First-principles data

## Bi3BS6 [#36]
r²SCAN shifted to the HSE06 gap+SOC results
RI at 589 nm (along a): 4.85
index of refraction along b at a wavelength of 589 nm: 4.45
c-axis refractive index at 589 nm: 4.82